First-principles data

wz-AlN:Mg,Ta with 8.33% Mg and 4.17% Ta as percentages of all cation sites, no applied stress, one quasirandom Al₄₂Mg₄Ta₂N₄₈ supercell, lowest-energy route found for polarity inversion of 48 f.u., path unconstrained; LDA (remark: not checked against measurements); barrier height for polarization switching: 83.9 meV per formula unit
reaction Ir(CH2CHCHCH2)Cp(g) + 18 H2O(g) → Ir(s) + 9 CO2(g) + 47/2 H2(g); r2SCAN+rVV10//rev-vdW-DF2 (remark: this method missed its lab check, putting depositions too far uphill); ΔEel for the reaction: 8.27 eV; Gibbs reaction energy at 200 °C, all gases at 1 bar each: -2.55 eV; Gibbs reaction energy at 300 °C, all gases at 1 bar each: -3.96 eV; Gibbs reaction energy at 400 °C, all gases at 1 bar each: -5.43 eV
gas-phase reaction MoO2Br2 + cyclo[CH2SiH2CH2SiH2] → MoO2(CH2SiH2CH2SiH2Br)Br, second reactant: a molecular model of a carbosilane ring of two Si; surface modeled: a low-k organosilicate; ωB97X-D3(BJ) (remark: the new group bends back onto the metal, which a surface may not allow); entropy change of the reaction at 298 K and 1 bar: -164.1 J/(mol K); ZPE contribution to the enthalpy of reaction: 5.7 kJ/mol
adlayer of TaCp on Al-terminated Al3Ta(110), periodic surface cell of 1.4 square nanometres; optB88-vdW//rev-vdW-DF2 (remark: not checked against measurements; lies above a mixture of thinner and denser layers in rev-vdW-DF2); E_f per adsorbate at 2.2 nm⁻² (average, referenced to Ta(s), CH₄(g) and H₂(g)): 4.71 eV; E_f per adsorbate at 3.6 nm⁻² (average, referenced to Ta(s), CH₄(g) and H₂(g)): 4.94 eV
amorphous In-Ga-Zn oxide (In:Ga:Zn = 3:1:2), O atom (bonded to 2 In, 1 Ga and 1 Zn; 3.17 Å from the defect) at an O vacancy (charge 0; the missing O was bonded to 2 In and 1 Ga; nearest metals In at 1.7 Å, In at 1.9 Å, Ga at 2.3 Å, In at 3.3 Å and In at 3.7 Å); r²SCAN (remark: not checked against measurements; a learned potential made the glass; it may ionize in a larger cell; with the core hole its sign may differ); O 1s XPS binding energy shift (initial-state approximation) referenced to the mean of all O sites in the defect-free film: 0.12 eV; O 1s binding energy shift in the initial-state approximation, relative to the same atom without the defect: 0.15 eV
amorphous SiO₂ with one OH group per six Si atoms (Si₃₆O₇₅H₆ model), reaction Si-O + H2O → Si-OH + H-O of one molecule with one Si-O bond, at a typical Si–O–Si linkage of 171°, breaking bond 1.61 Å, target Si bonded to 4 O, leaving O to 2 Si; r2SCAN+rVV10 (remark: this method missed its lab check on reaction energies; the glass is a bond-switching model); reaction free energy (25 °C, 1 bar of each gas): 0.41 eV; reaction free energy (400 °C, 1 bar of each gas): 1.00 eV; reaction free energy (900 °C, 1 bar of each gas): 1.74 eV
diamond-cubic Ge (space group Fd-3m), Pd on Ge's site; HSE06 (remark: a further charge may be stable; this method missed its lab check); highest stable defect charge state: 0.00 e
clean W(110) vs. a-Si₃N₄ bearing 4.3 NH₂/nm² and 4.3 NH/nm², initial uptake of AlCl3 after the inhibitor (dimethylamino)trimethylsilane (100 Pa; a layer with a one-molecule gap in each cell wherever it stays), precursor partial pressure 10 Pa; transition-state theory on optB88-vdW//r2SCAN+rVV10 (no better than guessing on published processes) (remark: r2SCAN+rVV10 missed its lab check on sticking probabilities; first steps on ideal surfaces, not a film's selectivity; one patch of a glass that a learned potential made; the slab has a lower form; this approach missed its lab check on selectivity; uptake on Si3N4 may be too high; uptake on W(110) may be too high); base-10 logarithm of the uptake rate on W(110) relative to Si₃N₄ at 150 °C: 0.0; base-10 logarithm of the uptake rate on W(110) relative to Si₃N₄ at 250 °C: 0.0; base-10 logarithm of the uptake rate on W(110) relative to Si₃N₄ at 350 °C: 0.0
loss of one F atom from adsorbed SiHF₃ to the Mo(111) surface, leaving SiHF₂* and F*; harmonic transition-state theory on RPBE//rev-vdW-DF2 (remark: it probably has a faster way to split; the saddle is mainly another motion than the bond's breaking; the reactant is unbound in this method, so this means little); log10 of the forward rate coefficient in s⁻¹ at 200 °C: 9.2; log10 of the forward rate coefficient in s⁻¹ at 300 °C: 9.8; log10 of the forward rate coefficient in s⁻¹ at 400 °C: 10.2
CoCp(CO)2 adsorbed on bare Si0.5Ge0.5(100), with buckled dimers (p(2×2)), not dissociated, surface concentration 0.82E14 cm-2; r2SCAN+rVV10 (remark: partly dissociated, with a bond stretched by over 18%; one random arrangement of the alloy); shortest Co(adsorbate)-Ge(surface) bond length: 2.36 Å; shortest C(adsorbate)-Si(surface) bond length: 1.99 Å; largest change in Co–C bond distance upon adsorption: 0.330 Å; largest change in C–O bond distance upon adsorption: 0.040 Å; largest change in C-C bond length on adsorption: 0.028 Å
anatase-phase TiO₂ with 2 Ti replaced by Al and 2 O replaced by Cl in a cell of 8 formula units, most stable configuration found, cell and ions fully relaxed, P1̄ symmetry, ideal anatase axes (a ≤ b); PBEsol on r2SCAN+rVV10 geometries (remark: not checked against measurements); mean Born effective charge Z*aa of Al: 3.74 e; average Born effective charge of Al along the b axis: 3.72 e; avg. Al Born effective charge (BEC, cc component): 2.59 e; mean Born effective charge Z*aa of Ti: 5.62 e; average Born effective charge of Ti along the b axis: 5.51 e; avg. Ti Born effective charge (BEC, cc component): 4.07 e
clean wurtzite ZnO(101̄0) surface, ligand transfer O* + NbF5 → O-NbF4* + F*, which hands F to a top Zn atom (originally bonded to 3 O), in-plane supercell area: 1.34 nm2; ωB97M-V//r2SCAN+rVV10 (remark: not checked against measurements; a higher saddle may lie on the way); forward activation barrier starting from the adsorbed reactant: 0.60 eV; energy of the TS referenced to the separated reactants: -2.46 eV; activation energy of the reverse reaction: 0.26 eV
Ru (space group P63/mmc), open step along [1-100] on the (0001) surface, unreconstructed, one layer high, from the vicinal (1 1 -2 11) surface with terraces 7.4 Å wide, mean of two alternating steps; PBEsol (remark: such dipoles came out smaller than the few measured ones); electric dipole moment of one repeat length of step (positive for work function change ΔΦ < 0): 0.406 D
single gas-phase pair of neutral Si and W atoms, lowest of the calculated electronic states; scalar-relativistic r2SCAN; HOMO eigenvalue at an interatomic distance of 0.6 Å: -4.91 eV; HOMO eigenvalue at an interatomic distance of 0.7 Å: -4.91 eV; HOMO eigenvalue at an interatomic distance of 0.8 Å: -5.11 eV; HOMO eigenvalue at an interatomic distance of 0.9 Å: -4.52 eV; HOMO eigenvalue at an interatomic distance of 1 Å: -4.32 eV; HOMO eigenvalue at an interatomic distance of 1.1 Å: -3.96 eV
rutile-phase TiO₂ containing 1 Be in place of Ti and 1 vacant O site per 8 formula units, lowest in energy of the arrangements tried, cell shape and volume relaxed, space group P1; PBEsol (remark: not checked against measurements); lowest Γ-point optical phonon frequency (23-atom cell, no LO-TO splitting): 99 1/cm; max. optical phonon freq. at Γ (23-atom cell, no NAC): 942 1/cm
InN (space group P6₃mc, #186), Tl_In at the (0001) I1 stacking fault, defect charge of 0; r²SCAN; Bader charge on Tl at the site closest to the fault plane: 1.12 e; dNN(Tl), site closest to fault plane: 2.245 Å; Bader charge of Tl far from the fault: 1.13 e; nearest-neighbor distance of Tl far from the fault: 2.243 Å; relaxation volume at a bulk-like site far from the fault plane: 3.7 Å³
SiH₃OC(CH₃)(CHC(CH₃)(O))(ads) on Rh(111); rev-vdW-DF2 (remark: this method missed its lab check on binding energies; a lower, chelated state may have been missed; some starts fell apart, so it may be short-lived); harmonic free energy of adsorption at 10 Pa and 200 °C: -0.44 eV; harmonic free energy of adsorption at 10 Pa and 300 °C: -0.14 eV; harmonic free energy of adsorption at 10 Pa and 400 °C: 0.15 eV
wz-AlN:Ca,Si with 8.33% Ca and 8.33% Si as percentages of all cation sites, uniform switching path through layered-hexagonal, (0001) film, ε_biax = +3%, one quasirandom Al₄₀Ca₄Si₄N₄₈ cell; PBEsol (remark: not checked against measurements); barrier height for polarization switching: 212.4 meV per formula unit; E_reversed − E_initial (dopants fixed in place): 3.0 meV per formula unit; Ps along c (ΔP/2): 117.0 μC cm⁻²
single Ru adatom on a free-standing pristine hexagonal SiO₂ bilayer; rev-vdW-DF2 on r2SCAN+rVV10 geometries (remark: the same calculation in r2SCAN+rVV10 missed its lab check); E_ads at the most favorable site, referenced to the isolated atom, positive for binding: 0.62 eV; ETS (through-sheet penetration, free atom = 0): -0.30 eV
amorphous phase of In-Ga-Zn-O with 4:1:1 cation stoichiometry, O atom (of a hydroxyl; neighbours In at 2.12 Å (which has 6 O), In at 2.20 Å (6 O), In at 2.38 Å (6 O); H at 0.984 Å; 0.98 Å from the defect) at interstitial H (charge +1; as a hydroxyl; nearest metals In at 2.7 Å, In at 2.7 Å, In at 2.8 Å, In at 3.0 Å and In at 3.1 Å); LAK on r2SCAN geometries (remark: such values missed their lab check; a learned potential made the glass; the structure isn't a minimum in HSE06; includes a lasting rearrangement of the glass); ¹⁷O QCC (C_Q): -5.77 MHz; asymmetry ηQ of the quadrupole coupling tensor: 0.17
the (101) surface of polar orthorhombic (Pca21) HfO2, polar axis c, with water at a chemical potential of -1.5 eV from a free molecule's energy at 0 K, lowest termination found, mean of both sides, with H⁺ taken off on the polarization's positive face and H⁺ added on its negative one; r2SCAN+rVV10 (remark: this method missed its lab check); surface energy: 1.69 J/m²
amorphous In-Zn oxide (In:Zn = 1:3), O atom (bonded to 3 In and 1 Zn; 3.41 Å from the defect) at an O vacancy holding one H (charge -1; as H on metal; the missing O was bonded to 2 In and 2 Zn; nearest metals Zn at 1.8 Å, In at 2.0 Å, In at 2.3 Å, Zn at 2.4 Å and Zn at 3.3 Å); r²SCAN (remark: not checked against measurements; a learned potential made the glass; it may ionize in a larger cell; metals trap two of the electrons, and in HSE06 such forms are almost never as stable as charge +1; without the cell's charged background, about 0.2 eV higher per unit of positive charge; with the core hole its sign may differ); O 1s XPS binding energy shift (initial-state approximation) referenced to the mean of all O sites in the defect-free film: 0.23 eV; O 1s binding energy shift in the initial-state approximation, relative to the same atom without the defect: 0.06 eV
a-HfO₂/a-SiO₂ stack, O atom (bonded to 1 H at 0.96 Å, 1 Si at 1.71 Å and 1 Hf at 2.24 Å; bonded to the added H; 1.8 Å into the amorphous SiO2 from the interface) at interstitial H (charge +1; 2.3 Å into the amorphous SiO2 from the interface) in a stack; HSE06 ΔSCF (remark: atoms' shifts narrowly missed their lab check; one small model of the interface; includes a wider rearrangement of the stack; atoms move off their sites; includes this model's interface dipole); ΔEB(O 1s) referenced to the average line position inside the a-HfO₂ layer without the defect: 3.59 eV
yttrium interstitial in hydrogenated SiCN glass, 39 at.% hydrogen, charge +3, Fermi level at the gap centre, ⟨lowest-energy site⟩ averaged over the simulation cells; HSE06 on r2SCAN geometries (remark: not checked against measurements; the glass is a bond-switching model; the glass settled further in some cells); incorporation energy relative to an isolated Y atom: -1.65 eV
p(2×2) asymmetric-dimer reconstruction of clean Si(100), Al atom (in C4H10Al; bonded to 2 C, and to 2 Si of the surface) of reacted AlEt3 (split into C4H10Al (on Si) and C2H5 (on Si)), at a coverage of 0.85/nm²; r2SCAN ΔSCF on r2SCAN+rVV10 geometries (remark: not checked against measurements; other products may be lower); ΔBE(Al 2p3/2) relative to Al bound to 3 C in TEAl vapor: -1.75 eV; initial-state part of the Al 2p3/2 shift (relative to Al bonded to 3 C in gaseous AlEt3): 0.77 eV; final-state (screening) part of the Al 2p3/2 shift (relative to Al bonded to 3 C in gaseous AlEt3): -2.52 eV
oxygen vacancy in amorphous In–Zn–O (In:Zn = 2:1); HISS (remark: a learned potential made the glass; not checked against measurements); σEm,LR over samples, from the deepest site, q = +2: 0.22 eV
c-BAs, point defect F_As, charge state +1, 1 unpaired electron, off-center F, free-carrier scattering neglected, defect concentration 1×10²⁰ cm⁻³; r2SCAN + T-matrix and Boltzmann transport (remark: this method missed its lab check on dopants that give free carriers; leaves out scattering by the defect's spin or reorientation); ⟨τph-def⁻¹⟩ at 1.5 THz (IFC perturbation only): 2.8 ns⁻¹; ⟨τph-def⁻¹⟩ at 2 THz (IFC perturbation only): 180 ns⁻¹; ⟨τph-def⁻¹⟩ at 3 THz (IFC perturbation only): 37 ns⁻¹; ⟨τph-def⁻¹⟩ at 4 THz (IFC perturbation only): 120 ns⁻¹; ⟨τph-def⁻¹⟩ at 6 THz (IFC perturbation only): 90 ns⁻¹; ⟨τph-def⁻¹⟩ at 8 THz (IFC perturbation only): 91 ns⁻¹
gas-phase reaction Hf(OMe)4 + HF → HfF(OMe)3 + MeOH; transition-state theory on r2SCAN-D4//PBE0-D3(BJ) (remark: not checked against measurements; the saddle lies below the separated products; the reactants first form a complex; the barrier from the reactants' complex may be much higher; at the collision or kT/h limit); log10 of the reaction frequency per molecule (s⁻¹) in 100 Pa of co-reactant at 300 °C: 6.9; log10 of the reaction frequency per molecule (s⁻¹) in 100 Pa of co-reactant at 400 °C: 6.9
gas-phase dissociative electron attachment e⁻ + BCl2(NHtBu) → BCl(NHtBu) + Cl⁻; r2SCAN-D4//ωB97X-D3(BJ) (remark: not checked against measurements); thermochemical onset at 0 K: 1.37 eV
2H-WSe₂, point defect Ni_W, chemical potentials referenced to the elemental phases; rev-vdW-DF2 with HSE06 band edges (remark: not checked against measurements); formation energy with the Fermi level at midgap: 3.31 eV; stable charge state q at midgap EF: -1 e
gaseous SiH2(NHMe2); PBE0-D3(BJ); central-atom-to-ligand Si-H distance: 1.531 Å; central-atom-to-ligand Si-N distance: 2.006 Å; intrinsic atomic orbital charge on the central Si: -0.01 e; net Bader charge on the Si center: 1.38 e
one Ga-for-Si substitution 4.6 Å deep in NiSi₂(111) with Si termination; BEEF-vdW on rescaled rev-vdW-DF2 geometries (remark: the same calculation in rev-vdW-DF2 missed its lab check on pure metals); substitution energy E_sub with GaH₃ gas minus 3/2 H₂ as the Ga reservoir and solid Si as the Si reservoir: -1.56 eV